Calculated properties

SiO2(101) (α-cristobalite, 4.9 single silanols/nm²), band of the Si-O stretch of O bonded to Hf and Si (mixed with the Hf-O stretch of O bonded to Hf and Si; one mode per cell) at the reacting site before the step Hf-O-H* + SiH3(NiPr2) → Hf-O-SiH3* + HNiPr2 (earlier: HfCl4 binds at O-H and loses Cl as HCl, then H2O replaces the grafted group's Cl with OH, releasing HCl (three times)), in-plane cell area of 1.6 nm²
functional: PBEsol
remark: such values missed their lab check in r2SCAN+rVV10
wave number (harmonic): 1036 cm^-1

clean Si(001)-2×1, band of the Si-H stretch of SiH bonded to three Si (one mode per cell) at the reacting site after the step SnH4(g) → SnH3* + H* (at the two atoms of one dimer (bare Si and bare Si)), 2.4 nm² cell
functional: r²SCAN+rVV10
remark: the product may have lower forms
wave number (harmonic): 2160 cm^-1
anharmonic vibrational frequency in the Morse approximation: 2079 cm^-1
harmonic wavenumber ν̃ of the deuterated analogue (D instead of H): 1553 cm^-1

wurtzite ZnO in P63mc, P on Zn's site, charge +3, C3v symmetry, local vibrational mode: the highest of 3 found about its light atoms, 2-fold degenerate
functional: r2SCAN
remark: its lab check passed, but had no case like this; further local modes may be missing
wave number within the harmonic approximation: 938 cm^-1
harmonic frequency from the reduced set of displacements used to compare functionals: 940 cm^-1

Ge(110) covered with hydrogen except at the reacting site, band of the umbrella of CH3 bonded to Si (one mode per cell) at the reacting site after the step SiH3CH3(g) → SiH2CH3* + H* (at two bonded surface atoms (bare Ge and bare Ge)), in-plane cell area of 1.4 nm²
functional: PBEsol
remark: the product may have lower forms
wave number (harmonic): 1204 cm^-1